Calculated properties

At the r²SCAN+rVV10 with HSE06 band edges level, a Ni atom occupying a Sn lattice site in BeCdSn2As4 in I-4 (2d position, fractional coordinates 0, 0.5, 0.75) shows a FWHM at 300 K of the luminescence from electron capture by a centre of charge 0 of 0.21 eV.